Simulation summary

- Zn₂GeSiAs₄ (I4̄): AMSET without the carriers' screening of phonons (r2SCAN's bands fitted to HSE06's, with spin-orbit coupling) AMSET thermopower at n = 10¹⁹ cm⁻³ and T = 900 K -350 μV K⁻¹, electron POP scattering rate at 900 K (undoped crystal) 28.2 per ps, POP share of the total electron scattering rate at 900 K (pure crystal) 76 %, n-type electrical conductivity from AMSET at a carrier density of 10¹⁹ cm⁻³ and T = 900 K 193 S/cm
- Sr₄Cu₂O₇ (C2/m), temperature: 900, bands: hse06, carriers: electrons, doping: 19: AMSET without the carriers' screening of phonons (r2SCAN's bands fitted to HSE06's, with spin-orbit coupling) AMSET thermopower at n = 10¹⁹ cm⁻³ and T = 900 K -511 μV K⁻¹, maximum n-type power factor at 900 K (AMSET) 1.9 μW/(cm K²), maximum n-type power factor along the best axis at 900 K (AMSET) 5.0 μW/(cm K²), best-to-worst-axis S²σ ratio at 900 K from AMSET, at the electron concentration that maximizes the best-axis S²σ 31.6, maximum figure of merit zT under electron doping at 900 K using an assumed lattice thermal conductivity 0.16
- cubic Sr2Si (Fm-3m), temperature: 900, bands: hse06, carriers: electrons, doping: 19: AMSET without the carriers' screening of phonons (r2SCAN's bands fitted to HSE06's, with spin-orbit coupling) AMSET thermopower at n = 10¹⁹ cm⁻³ and T = 900 K -405 μV K⁻¹, maximum n-type power factor at 900 K (AMSET) 14.3 μW/(cm K²), maximum n-type power factor along the best axis at 900 K (AMSET) 14.3 μW/(cm K²), best-to-worst-axis S²σ ratio at 900 K from AMSET, at the electron concentration that maximizes the best-axis S²σ 1.0, maximum figure of merit zT under electron doping at 900 K using an assumed lattice thermal conductivity 0.78
- Cu₂InAlSe₄ (I4̄): AMSET without the carriers' screening of phonons (r2SCAN's bands fitted to HSE06's, with spin-orbit coupling) AMSET thermopower at n = 10¹⁹ cm⁻³ and T = 900 K -204 μV K⁻¹, electron POP scattering rate at 900 K (undoped crystal) 64.4 per ps, POP share of the total electron scattering rate at 900 K (pure crystal) 93 %
- ZnInAsTe (R3m): AMSET without the carriers' screening of phonons (r2SCAN's bands fitted to HSE06's, with spin-orbit coupling) AMSET thermopower at n = 10¹⁹ cm⁻³ and T = 900 K -133 μV K⁻¹, electron POP scattering rate at 900 K (undoped crystal) 39.2 per ps, POP share of the total electron scattering rate at 900 K (pure crystal) 92 %
- Lu₆WO₁₂ (R3̄), temperature: 900, bands: hse06, carriers: electrons, doping: 19: AMSET without the carriers' screening of phonons (r2SCAN's bands fitted to HSE06's, with spin-orbit coupling) AMSET thermopower at n = 10¹⁹ cm⁻³ and T = 900 K -601 μV K⁻¹, maximum n-type power factor at 900 K (AMSET) 0.2 μW/(cm K²), maximum n-type power factor along the best axis at 900 K (AMSET) 0.4 μW/(cm K²), best-to-worst-axis S²σ ratio at 900 K from AMSET, at the electron concentration that maximizes the best-axis S²σ 2.1, maximum figure of merit zT under electron doping at 900 K using an assumed lattice thermal conductivity 0.02
- BiSbTe3 (P2/m): AMSET without the carriers' screening of phonons (r2SCAN's bands fitted to HSE06's, with spin-orbit coupling) AMSET thermopower at n = 10¹⁹ cm⁻³ and T = 900 K -63 μV K⁻¹, electron POP scattering rate at 900 K (undoped crystal) 81.8 per ps, POP share of the total electron scattering rate at 900 K (pure crystal) 84 %, n-type electrical conductivity from AMSET at a carrier density of 10¹⁹ cm⁻³ and T = 900 K 499 S/cm
- Ga₂GeTe (I4̄2d), temperature: 900, carriers: electrons, doping: 19: AMSET, without screening, in r2SCAN with spin-orbit coupling AMSET thermopower at n = 10¹⁹ cm⁻³ and T = 900 K -273 μV K⁻¹
- Sb₂Te₂S (R3̄m): AMSET without the carriers' screening of phonons (r2SCAN's bands fitted to HSE06's, with spin-orbit coupling) AMSET thermopower at n = 10¹⁹ cm⁻³ and T = 900 K -191 μV K⁻¹, electron POP scattering rate at 900 K (undoped crystal) 86.5 per ps
- InTeS (P2₁), temperature: 900, bands: hse06, carriers: electrons, doping: 19: AMSET without the carriers' screening of phonons (r2SCAN's bands fitted to HSE06's, with spin-orbit coupling) AMSET thermopower at n = 10¹⁹ cm⁻³ and T = 900 K -425 μV K⁻¹, maximum n-type power factor at 900 K (AMSET) 6.2 μW/(cm K²), maximum n-type power factor along the best axis at 900 K (AMSET) 8.0 μW/(cm K²), best-to-worst-axis S²σ ratio at 900 K from AMSET, at the electron concentration that maximizes the best-axis S²σ 1.6, maximum figure of merit zT under electron doping at 900 K using an assumed lattice thermal conductivity 0.44